With HISS, we obtain for the H interstitial at the SiO2/Si0.75Ge0.25(110) interface (Si0.75Ge0.25 strained to Si) (depth 8.5 Å in Si0.75Ge0.25 (interface 2), 2-fold Si coordination for q = +1, 1-fold for q = -1) (remark: one site in one model; shallow levels aren't counted) a preferred charge state in the p-type limit (Fermi level at the Si0.75Ge0.25 VBM) of 1 e and an equilibrium charge state with E_F at the conduction band edge of Si0.75Ge0.25 of -1 e. Calculations on In on Si's site near the interface of HfO2/SiO2 on Si0.75Ge0.25(001) strained to Si (3.0 Å below interface 1 on the Si0.75Ge0.25 side, top SiO2/Si0.75Ge0.25(001) interface) with TASK (remark: one site in one model; shallow levels aren't counted) yield a preferred charge state in the p-type limit (Fermi level at the Si0.75Ge0.25 VBM) of 0.00 e and an equilibrium charge state with E_F at the conduction band edge of Si0.75Ge0.25 of -1 e. Calculations on V_Ge near the fully strained Si0.75Ge0.25/Si(001) heterointerface (Si0.75Ge0.25 side of interface 1, d = 3.4 Å, NN = 2 Ge + 2 Si) with HISS (remark: one site in one model; shallow levels aren't counted; includes a wider rearrangement of the stack) yield a preferred charge state in the p-type limit (Fermi level at the Si0.75Ge0.25 VBM) of 0.00 e and an equilibrium charge state with E_F at the conduction band edge of Si0.75Ge0.25 of -2 e.